First-principles data

YVPt6 (P4/mmm) / DFT-r2SCAN / number of electrons in occupied 4d states per Y atom: 2.2 / band center ε_4d − EF of occupied Y states: -3.60 eV / number of electrons in occupied 3d states per V atom: 3.7 / band center ε_3d − EF of occupied V states: -2.32 eV / number of electrons in occupied 5d states per Pt atom: 9.0 / band center ε_5d − EF of occupied Pt states: -3.50 eV
Lu3AlO6 (R-3) / DFT-r2SCAN / number of electrons in occupied 5d states per Lu atom: 1.2 / centre of gravity of the occupied Lu 5d states with respect to the top of the valence band: -2.65 eV / number of electrons in occupied 4f states per Lu atom: 14 / centre of gravity of the occupied Lu 4f states with respect to the top of the valence band: -1.55 eV / number of electrons in occupied 3p states per Al atom: 0.6 / centre of gravity of the occupied Al 3p states with respect to the top of the valence band: -3.64 eV
Y4In3Ga (P4/mmm) / DFT-r2SCAN / number of electrons in occupied 4s states per Ga atom: 1.2 / band center ε_4s − EF of occupied Ga states: -6.56 eV / number of electrons in occupied 4p states per Ga atom: 2.2 / band center ε_4p − EF of occupied Ga states: -2.23 eV
C9H8INO2S (P-1) / r²SCAN+rVV10 / number of electrons in occupied 2p states per N atom: 3.5 / centre of gravity of the occupied N 2p states with respect to the top of the valence band: -3.35 eV / number of electrons in occupied 3p states per S atom: 3.6 / centre of gravity of the occupied S 3p states with respect to the top of the valence band: -3.68 eV / number of electrons in occupied 5p states per I atom: 4.8 / centre of gravity of the occupied I 5p states with respect to the top of the valence band: -1.68 eV
K3LiNp2Te6 (C2/m) / r²SCAN+rVV10 / number of electrons in occupied 3p states per K atom: 6.0 / centre of gravity of the occupied K 3p states with respect to the top of the valence band: -13.44 eV / number of electrons in occupied 6d states per Np atom: 2.3 / number of electrons in occupied 5f states per Np atom: 4.0 / centre of gravity of the occupied Np 5f states with respect to the top of the valence band: -0.78 eV / number of electrons in occupied 5s states per Te atom: 1.7
BaCu2S2 (P-3m1) / DFT-r2SCAN / number of electrons in occupied 5p states per Ba atom: 6.0 / centre of gravity of the occupied Ba 5p states with respect to the top of the valence band: -13.32 eV / number of electrons in occupied 3d states per Cu atom: 9.8 / centre of gravity of the occupied Cu 3d states with respect to the top of the valence band: -1.99 eV / number of electrons in occupied 3p states per S atom: 5.2 / centre of gravity of the occupied S 3p states with respect to the top of the valence band: -3.88 eV
Ag5In2F12 (C2/m) / DFT-r2SCAN / number of electrons in occupied 4d states per Ag atom: 9.8 / centre of gravity of the occupied Ag 4d states with respect to the top of the valence band: -1.61 eV / number of electrons in occupied 5s states per In atom: 0.4 / centre of gravity of the occupied In 5s states with respect to the top of the valence band: -6.99 eV / number of electrons in occupied 5p states per In atom: 0.5 / centre of gravity of the occupied In 5p states with respect to the top of the valence band: -5.35 eV
La3Pd3Ge8 (C2/m) / DFT-r2SCAN / number of electrons in occupied 5d states per La atom: 2.1 / band center ε_5d − EF of occupied La states: -2.78 eV / number of electrons in occupied 4f states per La atom: 0.2 / band center ε_4f − EF of occupied La states: -1.58 eV / number of electrons in occupied 4d states per Pd atom: 9.2 / band center ε_4d − EF of occupied Pd states: -3.65 eV
Zr2TiNi3PdAs4 (Pm) / DFT-r2SCAN / number of electrons in occupied 4d states per Pd atom: 9.1 / band center ε_4d − EF of occupied Pd states: -4.18 eV / number of electrons in occupied 4s states per As atom: 1.6 / band center ε_4s − EF of occupied As states: -12.17 eV / number of electrons in occupied 4p states per As atom: 3.8 / band center ε_4p − EF of occupied As states: -4.32 eV
Sc2HfP3 (C2/m) / DFT-r2SCAN / number of electrons in occupied 3d states per Sc atom: 1.9 / band center ε_3d − EF of occupied Sc states: -3.26 eV / number of electrons in occupied 5d states per Hf atom: 3.0 / number of electrons in occupied 3p states per P atom: 4.0 / band center ε_3p − EF of occupied P states: -3.61 eV
tetragonal strontium tin oxide / DFT-r2SCAN / number of electrons in occupied 5s states per Sn atom: 0.6 / centre of gravity of the occupied Sn 5s states with respect to the top of the valence band: -6.54 eV / number of electrons in occupied 5p states per Sn atom: 0.9 / centre of gravity of the occupied Sn 5p states with respect to the top of the valence band: -3.65 eV / number of electrons in occupied 2p states per O atom: 5.2 / centre of gravity of the occupied O 2p states with respect to the top of the valence band: -1.67 eV
Ir2CoGa (P4/mmm) / DFT-r2SCAN / number of electrons in occupied 4p states per Ga atom: 2.3 / band center ε_4p − EF of occupied Ga states: -5.17 eV
CrNb2S6 (C2/m) / r²SCAN+rVV10 / number of electrons in occupied 3d states per Cr atom: 4.8 / band center ε_3d − EF of occupied Cr states: -2.87 eV / number of electrons in occupied 4d states per Nb atom: 3.9 / number of electrons in occupied 3p states per S atom: 4.4 / band center ε_3p − EF of occupied S states: -3.55 eV
Mg5Au4Al (P4/mmm) / DFT-r2SCAN / number of electrons in occupied 5d states per Au atom: 9.8 / band center ε_5d − EF of occupied Au states: -5.10 eV / number of electrons in occupied 3p states per Al atom: 3.0 / band center ε_3p − EF of occupied Al states: -3.20 eV
Cs2Hg3I8·H2O (Cm) / r²SCAN+rVV10 / number of electrons in occupied 5p states per Cs atom: 6.0 / centre of gravity of the occupied Cs 5p states with respect to the top of the valence band: -7.21 eV / number of electrons in occupied 5d states per Hg atom: 10 / centre of gravity of the occupied Hg 5d states with respect to the top of the valence band: -6.10 eV / number of electrons in occupied 2p states per O atom: 5.0 / centre of gravity of the occupied O 2p states with respect to the top of the valence band: -4.53 eV
CsRbFeBr4 (P-1) / r²SCAN+U+rVV10 / number of electrons in occupied 4p states per Br atom: 5.7 / centre of gravity of the occupied Br 4p states with respect to the top of the valence band: -1.94 eV
Ba2MgTe3 (Pnma) / r²SCAN+rVV10 / number of electrons in occupied 5p states per Ba atom: 6.0 / centre of gravity of the occupied Ba 5p states with respect to the top of the valence band: -12.85 eV / number of electrons in occupied 5s states per Te atom: 1.9 / centre of gravity of the occupied Te 5s states with respect to the top of the valence band: -9.80 eV / number of electrons in occupied 5p states per Te atom: 5.4 / centre of gravity of the occupied Te 5p states with respect to the top of the valence band: -1.39 eV
YPdGe3 (P2/m) / DFT-r2SCAN / number of electrons in occupied 4d states per Y atom: 2.1 / band center ε_4d − EF of occupied Y states: -2.62 eV / number of electrons in occupied 4d states per Pd atom: 9.2 / band center ε_4d − EF of occupied Pd states: -4.19 eV / number of electrons in occupied 4s states per Ge atom: 1.4 / band center ε_4s − EF of occupied Ge states: -9.01 eV
YbS2Cl2 (P-1) / r²SCAN+rVV10 / number of electrons in occupied 5d states per Yb atom: 1.5 / number of electrons in occupied 4f states per Yb atom: 13.6 / band center ε_4f − EF of occupied Yb states: -0.73 eV / number of electrons in occupied 3p states per S atom: 4.1 / band center ε_3p − EF of occupied S states: -3.92 eV / number of electrons in occupied 3p states per Cl atom: 5.4
KSeO2Cl (P21/m) / DFT-r2SCAN / number of electrons in occupied 2p states per O atom: 4.8 / centre of gravity of the occupied O 2p states with respect to the top of the valence band: -2.32 eV
VNiRuGe (I-4m2) / DFT-r2SCAN / number of electrons in occupied 3d states per V atom: 3.9 / band center ε_3d − EF of occupied V states: -2.51 eV / number of electrons in occupied 3d states per Ni atom: 8.8 / band center ε_3d − EF of occupied Ni states: -2.53 eV / number of electrons in occupied 4d states per Ru atom: 7.5 / band center ε_4d − EF of occupied Ru states: -3.19 eV
LaPdGe3 (I4mm) / DFT-r2SCAN / number of electrons in occupied 4s states per Ge atom: 1.4 / band center ε_4s − EF of occupied Ge states: -8.61 eV / number of electrons in occupied 4p states per Ge atom: 2.6 / band center ε_4p − EF of occupied Ge states: -3.54 eV
Hf2AsN (R3m) / DFT-r2SCAN / number of electrons in occupied 2p states per N atom: 4.1 / band center ε_2p − EF of occupied N states: -5.82 eV
sodium nickel carbonophosphate (Na3Ni(CO3)(PO4)) (P21/m) / r²SCAN+U / number of electrons in occupied 2p states per O atom: 5.0 / centre of gravity of the occupied O 2p states with respect to the top of the valence band: -2.99 eV
PtBe (Pm-3m) / DFT-r2SCAN / number of electrons in occupied 5d states per Pt atom: 8.9 / band center ε_5d − EF of occupied Pt states: -4.84 eV
In15Sn4Bi (P4/mmm) / DFT-r2SCAN / number of electrons in occupied 5s states per In atom: 1.4 / band center ε_5s − EF of occupied In states: -4.43 eV / number of electrons in occupied 5p states per In atom: 1.7 / band center ε_5p − EF of occupied In states: -3.77 eV / number of electrons in occupied 5s states per Sn atom: 1.6 / band center ε_5s − EF of occupied Sn states: -6.50 eV
MgPd4Sn3 (I4/mmm) / DFT-r2SCAN / number of electrons in occupied 4d states per Pd atom: 9.5 / band center ε_4d − EF of occupied Pd states: -3.42 eV / number of electrons in occupied 5s states per Sn atom: 1.4 / band center ε_5s − EF of occupied Sn states: -7.80 eV / number of electrons in occupied 5p states per Sn atom: 2.7 / band center ε_5p − EF of occupied Sn states: -3.94 eV
K2ThGe2O6 (C2/m) / DFT-r2SCAN / number of electrons in occupied 4s states per Ge atom: 0.8 / centre of gravity of the occupied Ge 4s states with respect to the top of the valence band: -7.05 eV / number of electrons in occupied 4p states per Ge atom: 1.4 / centre of gravity of the occupied Ge 4p states with respect to the top of the valence band: -3.78 eV / number of electrons in occupied 2p states per O atom: 4.9 / centre of gravity of the occupied O 2p states with respect to the top of the valence band: -2.44 eV
In2AlMoO6 (R3) / r²SCAN+U / number of electrons in occupied 4d states per Mo atom: 4.1 / centre of gravity of the occupied Mo 4d states with respect to the top of the valence band: -2.54 eV / number of electrons in occupied 2p states per O atom: 5.0 / centre of gravity of the occupied O 2p states with respect to the top of the valence band: -3.62 eV
LaYMn4Ge4 (P4/mmm) / DFT-r2SCAN / number of electrons in occupied 5d states per La atom: 2.2 / band center ε_5d − EF of occupied La states: -2.75 eV / number of electrons in occupied 4f states per La atom: 0.2 / band center ε_4f − EF of occupied La states: -1.75 eV / number of electrons in occupied 4d states per Y atom: 2.1 / band center ε_4d − EF of occupied Y states: -2.79 eV
YAuSn (P63mc) / DFT-r2SCAN / number of electrons in occupied 4d states per Y atom: 2.1 / band center ε_4d − EF of occupied Y states: -3.14 eV / number of electrons in occupied 5d states per Au atom: 9.6 / band center ε_5d − EF of occupied Au states: -5.71 eV / number of electrons in occupied 5s states per Sn atom: 1.4 / band center ε_5s − EF of occupied Sn states: -8.39 eV
FrAsH (C2/m) / r²SCAN+rVV10 / number of electrons in occupied 4s states per As atom: 1.7 / centre of gravity of the occupied As 4s states with respect to the top of the valence band: -10.73 eV / number of electrons in occupied 4p states per As atom: 3.9 / centre of gravity of the occupied As 4p states with respect to the top of the valence band: -2.88 eV / number of electrons in occupied 1s states per H atom: 0.9 / centre of gravity of the occupied H 1s states with respect to the top of the valence band: -5.98 eV